Simulation summary

- Ni4Ge3Si (space group P21/m), (10-2) surface, no spin: r2SCAN+rVV10 E<sub>vac</sub> − E<sub>F</sub> 5.02 eV